First-principles data

According to rVV10, Cd3HgS2SeTe (space group Amm2, orthorhombic) (remark: doubtful: it includes the strain energy of another functional's geometry) has a formation energy referenced to the Amm2 phases of Cd4S2SeTe and Hg4S2SeTe of 7.044 meV per atom.